F at the coherent interface of W(001) with TiN(001), one solute atom per 0.80 nm², matched at 1:1 surface cells, rotated by 0°, TiN strained by 5.9% and 5.9% | RPBE (remark: the same calculation in r2SCAN missed its lab check; an idealized interface, with no sites tried inside the TiN; a lower, rearranged form isn't counted) | Rice-Wang change in the work of separation per solute atom (negative if embrittling) (solute on the TiN fracture surface) -4.98 eV
wurtzite CdSe (P63mc), Si on Se's site | G₀W₀@r2SCAN + r2SCAN+rVV10 relaxation energies (remark: spin-orbit coupling matters here, and is left out; a charge may not be stable; an unsure finite-size correction; not converged with the cell's size; not checked against measurements) | transition level above valence band (+4/+3) 0.33 eV
InGaZnO₄ in a low-density amorphous state at 5.53 g/cm³, O atom (bonded to 2 In and 1 Ga; 3.55 Å from the defect) at interstitial H (charge +1; as a hydroxyl; nearest metals Ga at 2.5 Å, In at 2.7 Å, In at 2.7 Å, In at 2.8 Å and Zn at 3.1 Å) | HSE06 on r2SCAN geometries (remark: such values missed their lab check; a learned potential made the glass) | quadrupole coupling C_Q of ¹⁷O 4.87 MHz
Al/Ir-terminated IrAl(110) with adsorbed CHCCHC | rev-vdW-DF2 (remark: this method missed its lab check) | formation energy (against CH4(g) and H2(g)) 5.51 eV
substitutional N at the O site in a-InGaZnO with In:Ga:Zn = 2:3:1, at an O site originally bonded to Ga at 1.95 Å, Ga at 2.12 Å, In at 2.13 Å, In at 2.30 Å, Fermi level at the conduction band minimum, against ½N2 and ½O2 | r²SCAN (remark: a learned potential made the glass; not checked against measurements, and a related check on crystals missed; one site in one model) | formation energy (charge +1) 5.40 eV | formation energy (charge -1) 3.89 eV
reaction Ru(dmpd)* + O* → Ru(CH3C(CH)CHC(CH2)CH3)* + OH* on Ru(10-15), dmpd: 2,4-dimethylpentadienyl | r2SCAN+rVV10//rev-vdW-DF2 (remark: this method puts whole depositions too far uphill) | reaction energy (each species adsorbed separately) -0.17 eV
H-passivated Si(100)-2×1 with each dimer atom bonded to one H, reaction Si-H* + TiBr4 → Si-Br* + TiHBr3, 1.18 nm² cell | HSE06-D3(BJ)//r2SCAN+rVV10 (remark: not checked against measurements) | reaction energy (from the separated reactants to the adsorbed products) 0.16 eV | reaction energy (from the separated reactants to the separated products) 0.81 eV | desorption energy of the gaseous product 0.65 eV
α-cristobalite SiO2(101) with 4.9 single silanols per nm², etch step (*O)2Si(OH)2 + H2O(g) → (*O)Si(OH)3 + *OH (H2O breaking the Si-O back bond; once the site has reacted with 1 H2O), 1.63 nm² cell | r2SCAN+rVV10 | highest occupied level of the slab (before the step, relative to vacuum) -8.41 eV | lowest unoccupied level of the slab (before the step, relative to vacuum) -1.82 eV | change in the cell's outward dipole (at the transition state, from the surface before the step) 0.44 e Å
amorphous In-Zn oxide (In:Zn = 1:1), O atom (bonded to 3 In and 1 Zn; 3.53 Å from the defect) at interstitial H (charge +1; as a hydroxyl; nearest metals In at 2.6 Å, Zn at 2.6 Å, In at 2.7 Å, In at 2.9 Å and In at 3.0 Å) | r²SCAN (remark: such values missed their lab check; a learned potential made the glass; includes a lasting rearrangement of the glass) | quadrupole coupling C_Q of ¹⁷O 3.18 MHz | field-gradient asymmetry η 0.40
Al(C2H5)2(dmap) adsorbed on Al/Ni-terminated NiAl(110), dmap: 1-dimethylamino-2-propoxide | detailed balance with unit sticking on optB88-vdW//rev-vdW-DF2 (remark: the same calculation in rev-vdW-DF2 missed its lab check on binding energies) | log10 of the desorption rate constant in s⁻¹ (200 °C) 0.0 | log10 of the desorption rate constant in s⁻¹ (300 °C) 3.3 | log10 of the desorption rate constant in s⁻¹ (400 °C) 5.6
an isolated pair of neutral Ta and Tl atoms, lowest electronic state found, classical scattering by the repulsive part of the potential, by centre-of-mass energy | scalar-relativistic r2SCAN (remark: not checked against measurements) | momentum-transfer cross section (at 100 eV) 5.84 Å² | momentum-transfer cross section (at 300 eV) 3.81 Å² | momentum-transfer cross section (at 1000 eV) 2.26 Å² | momentum-transfer cross section (at 3000 eV) 1.32 Å²
Pt4 cluster adsorbed on monolayer MoS₂, lowest form found, unreacted with the surface | rev-vdW-DF2 (remark: the same calculation in r2SCAN+rVV10 missed its lab check; the program warned about an electronic state) | binding energy per atom against free atoms (positive if bound) 3.94 eV
intermediate of the gas-phase oxidative addition Rh(EtCp) + SiH4 → RhH(EtCp)(SiH3), triplet, with both the old and the new bonds | ωB97M-V//ωB97X-D3(BJ) (remark: not checked against measurements) | enthalpy at 298 K relative to the separated reactants -104.2 kJ/mol
t-HfO₂ (space group P42/nmc) co-doped with 3.12% La and 3.12% Al on cation sites plus 1.56% compensating V_O per O site, stress-free, one quasi-random Hf30LaAlO63 cell | r2SCAN+rVV10 (remark: not checked against measurements; the tetragonal cell is distorted, and is tetragonal only on average) | shortest edge of the pseudocubic cell 5.073 Å | middle edge of the pseudocubic cell 5.096 Å | longest edge of the pseudocubic cell 5.109 Å
H₂Se on clean α-Al₂O₃(0001), coverage 0.73 per nm², intact | r2SCAN+rVV10 (remark: at best metastable, as a reacted form is lower in r2SCAN+rVV10) | shortest bond from adsorbate Se to surface Al 2.56 Å | largest change in Se-H bond length on adsorption 0.040 Å
monoclinic niobium ditelluride (No. 12), r2SCAN structure, axes b < c < a | r2SCAN+SOC (remark: without dispersion, so weakly bound layers or chains may lie too far apart) | mean Fermi velocity 3.38 ×10⁵ m/s
the second intermediate in the aqueous oxidation of the Si-Si bond of SiH2(OH)-Si(SiH3)(GeH3)2 (a cluster model of SiGe) by H2O2, 3 further explicit waters, etchant at 1 mol/L, multistep oxidation; at this point: adduct | ωB97M-V/SMD//B3LYP-D4 | Si-Si Wiberg bond order (bond to the leaving group) 0.94 | intrinsic atomic orbital charge on the central Si 0.84 e | intrinsic atomic orbital charge on the leaving Si -0.12 e
[Ga(C₂H₄N₄)(H₂O)₅]³⁺ in aqueous solution, octahedral, singlet, ligand bound by 1 ring N, protonated at ring N; ligand, in any protonation state: 3-amino-1,2,4-triazole | B3LYP-D4/C-PCM with no outer waters | bond length from Ga to the ligand's ring N 1.987 Å | shortest bond length from Ga to water 2.012 Å | longest bond length from Ga to water 2.029 Å
gas-phase dissociative electron attachment e⁻ + Fe(acac)2 → Fe(acac) + acac⁻, acac: acetylacetonato | ωB97M-V//ωB97X-D3(BJ) (remark: not checked against measurements; a ground state's spin is unsure) | thermochemical threshold energy at 0 K 2.20 eV
the gas-phase ligand exchange SnCl4 + AlH(CH3)2 → SnHCl3 + Al(CH3)2Cl | collision theory for hard spheres 5 Å across (remark: not checked against measurements; no saddle was found, and the real rate may be far lower) | log10 of an upper bound on the rate constant in cm³ molecule⁻¹ s⁻¹ (100 °C, high-pressure limit) -9.5 | log10 of an upper bound on the rate constant in cm³ molecule⁻¹ s⁻¹ (200 °C, high-pressure limit) -9.4 | log10 of an upper bound on the rate constant in cm³ molecule⁻¹ s⁻¹ (300 °C, high-pressure limit) -9.4 | log10 of an upper bound on the rate constant in cm³ molecule⁻¹ s⁻¹ (400 °C, high-pressure limit) -9.4
aniline adsorbed on Si0.5Ge0.5(100)-(2×1), with one Cl on each dimer atom, coverage 0.82 per nm², intact | r2SCAN+rVV10 (remark: one random arrangement of the alloy) | net Bader charge on the adsorbate 0.04 e | vacuum level shift on adsorption -0.91 eV
an adlayer of SiCl on Rh(211), 1.07 nm² cell | r2SCAN+rVV10//rev-vdW-DF2 (remark: the surface itself rearranges; at best metastable in rev-vdW-DF2; a forced packing, past saturation; the slab's lower magnetic state isn't used) | mean formation energy per adsorbate (13.1 per nm², against SiH4(g), HCl(g) and H2(g)) -2.05 eV
Gd-doped wurtzite GaN with Gd on 33.3% of cation sites, (0001) film at +2% biaxial strain, one quasi-random Ga32Gd16N48 cell | LDA (remark: not checked against measurements) | longitudinal sound speed along c at open circuit 5.81 km/s
amorphous In-Ga-Zn-O (In:Ga:Zn = 2:1:1), Zn atom (bonded to 4 O; to 5 O without the defect; 3.20 Å from the defect) at interstitial H (charge -1; as H on metal; nearest metals Zn at 1.6 Å, Zn at 1.7 Å, In at 2.6 Å, Ga at 2.9 Å and Zn at 3.2 Å) | LAK on r2SCAN geometries (remark: such values missed their lab check; a learned potential made the glass; usually not the lowest form at this charge; includes a lasting rearrangement of the glass) | quadrupole coupling C_Q of ⁶⁷Zn 28.4 MHz
transition state of the gas-phase ligand exchange Ir(acac)(CO)2 + BCl3 → IrCl(CO)2 + BCl2OC(CH3)(CHC(CH3)(O)), singlet path, step 2 of 2; acac: acetylacetonate | ωB97X-D3(BJ) | magnitude of the imaginary frequency 46 cm-1 | total Hirshfeld charge on the first reactant's atoms 0.22 e
clean InP(001)-2×4 with mixed dimers, reaction GaCl3(g) → GaCl2* + Cl* (dissociative adsorption; GaCl2 goes to the P atom and Cl to the In atom) at the two atoms of one dimer (bare In and bare P), 2.77 nm² cell | transition-state theory on RPBE//r2SCAN+rVV10 (remark: r2SCAN+rVV10 missed its lab check on barriers; the saddle may be that of another motion) | log10 of the rate constant of crossing the barrier in s⁻¹ (from the adsorbed state, 400 °C) 10.7 | log10 of the rate constant of crossing the barrier in s⁻¹ (from the adsorbed state, 550 °C) 11.1 | log10 of the rate constant of crossing the barrier in s⁻¹ (from the adsorbed state, 700 °C) 11.4
CH3CHNCH3 adsorbed on Al/Sc-terminated Al3Sc(111) | detailed balance with unit sticking on optB88-vdW//rev-vdW-DF2 (remark: the same calculation in rev-vdW-DF2 missed its lab check on binding energies) | log10 of the desorption rate constant in s⁻¹ (200 °C) -0.6 | log10 of the desorption rate constant in s⁻¹ (300 °C) 2.6 | log10 of the desorption rate constant in s⁻¹ (400 °C) 4.9
amorphous In-Ga-Zn-O (In:Ga:Zn = 2:1:2), Ga atom (neighbours O at 1.81, 1.85, 1.90 and 1.93 Å; nearest metal Zn at 3.09 Å; 4.44 Å from the defect) at an O vacancy (charge +1; the missing O was bonded to 2 Ga and 1 Zn; nearest metals Ga at 1.6 Å, Zn at 2.2 Å, Ga at 2.7 Å, Zn at 2.9 Å and Ga at 3.4 Å) | HSE06 on r2SCAN geometries (remark: not checked against measurements; a learned potential made the glass; this method's Ga and In couplings were 30 to 70% too small in two measured radicals; the isotropic part lacks core polarization; this form is never the stable one in HSE06) | isotropic ⁶⁹Ga hyperfine coupling 81.0 MHz | principal ⁶⁹Ga hyperfine value (smallest in size) 77.4 MHz | principal ⁶⁹Ga hyperfine value (middle in size) 78.1 MHz | principal ⁶⁹Ga hyperfine value (largest in size) 87.5 MHz
polar-face SiO₂/4H-SiC interface model 4, C atom (bonded to 3 C at 1.63 to 1.64 Å and 1 Cl at 1.79 Å; bonded to the added Cl; 0.9 Å into the 4H-SiC from the interface at the Si face (0001) of 4H-SiC) at a C dangling bond (backed by three C, a C on a Si site of the top layer) with added Cl (charge 0; at the interface at the Si face (0001) of 4H-SiC) in a stack | HSE06 (remark: one small model of the interface) | intrinsic-atomic-orbital (IAO) charge of C (ground state) 0.09 e
reaction InH₃(NH₃)(g) → InH₃(g) + NH₃(g) | PBE0-D3(BJ)//ωB97X-D3(BJ) (remark: not checked against measurements) | bond dissociation energy at 0 K 0.72 eV
B2 adsorbed on Al-terminated γ-TiAl(110) | rev-vdW-DF2 | shortest bond from adsorbate B to surface Ti 2.18 Å | shortest bond from adsorbate B to surface Al 2.21 Å | B-B bond length within the adsorbate 1.69 Å
IrCl(CO)* → IrCl* + CO* over the Si-terminated (011) facet of IrSi (b < a < c) | optB88-vdW//rev-vdW-DF2 (remark: this method puts whole depositions too far uphill) | reaction energy (each species adsorbed separately) 0.57 eV